Calculated properties

crystal & symmetry & case & theory & computed largest spacing between adjacent energy levels near the Fermi level [eV] & computed ε(lowest unoccupied) − ε(highest occupied) [eV] \\
\hline
CaFeGaO$_{4}$ & Cmcm & Co$_\text{Fe}$, sublattice concentration 1/6 & r²SCAN & 1.494 & 1.494 \\